1. HfO2/SiO2 on strained Si0.75Ge0.25(001) lattice-matched in plane to Si, Ge atom (bonded to 3 Si at 2.38 to 2.44 Å; 2.1 Å from the defect's centre; 3.1 Å into the Si0.75Ge0.25 from the Si0.75Ge0.25/SiO2 interface at the channel's upper face) at a Si vacancy (charge -2; 1.7 Å into the Si0.75Ge0.25 from the Si0.75Ge0.25/SiO2 interface at the channel's upper face) in a stack: HSE06 hybrid DFT (remark: one small model of the interface; the alloy is an ordered stand-in; atoms move off their sites) q_IAO(Ge) in the ground state -0.32 e
2. coherently strained Si0.5Ge0.5 on (001) silicon, Ge atom (bonded to 2 Si at 2.41 Å and 2 Ge at 2.58 to 2.81 Å; 2.0 Å from the defect's centre; 2.1 Å into the Si0.5Ge0.5 from the interface) at a Ge vacancy (charge -1; spin moment 1 μB; 0.7 Å into the Si0.5Ge0.5 from the interface) in a stack: HSE06 hybrid DFT (remark: one small model of the interface; includes a wider rearrangement of the stack; atoms move off their sites) q_IAO(Ge) in the ground state -0.02 e